Simulation summary

## Pd2AuSn in Fm-3m
LAK results
N(E) within ~0.2 eV of E_F: 0.400 states/eV per atom
avg. Fermi velocity v_F: 9.318 10⁵ m/s

## Nb2TiMo4 in No. 160
r²SCAN results
basal-plane ρ_e-ph at 300 K: 16.08 micro-ohm cm
c-axis electron-phonon resistivity at 300 K: 14.11 micro-ohm cm
EPC constant λ: 0.448
mean free path of electrons at 300 K: 7.151 nm

## HfTiGe2C4 in P3m1, on the lattice of HfTiSi2C4
DD-PBE0 results
calculated minimum direct band gap: 1.685 eV

## Al2B3N5 in No. 160, (0001) plane strained biaxially by -1.5%
HLE17 results
calculated minimum direct band gap: 4.682 eV

## MgCuNiAl in No. 216
PET-OMat-S (machine-learned potential) results
remark: without LO-TO splitting
top zone-centre optical mode: 316 cm⁻¹

## lanthanum zirconate in No. 227
HSE06 results
calculated band-gap energy: 5.66 eV

## WRuIr2 in I-4m2
r²SCAN results
calculated band-gap energy: 0.00 eV

## KLiMg3O4 in Cm
PBEsol results
K_0: 76 GPa